{"compound": "interstitial carbon at an asymmetric 70° grain boundary in hexagonal close-packed ruthenium, boundary planes (10 -6 -4 1)/(8 -6 -2 -9)", "system": "94 sites prescreened with a machine-learned potential, this one at rank 89 from the most stable, 0.99 solute atoms per square nanometre", "method": "r2SCAN", "shortest C-Ru distance [Å]": 1.88, "Bader charge of the C solute [e]": -0.75, "Voronoi volume of the C solute [Å³]": 9.7}